{"formula": "an O vacancy near the interface of amorphous Al2O3 on β-Ga2O3(-201)", "case": "0.7 Å into the amorphous Al2O3 from interface 2, at a site bonded to 2 Al + 2 Ga", "xc": "DFT-HSE06", "remark": "one site in one model; shallow levels aren't counted; a lower structure may be missing", "stable charge with the Fermi level at the VBM of β-Ga2O3 [e]": 2, "stable charge with the Fermi level at the CBM of β-Ga2O3 [e]": 0.00}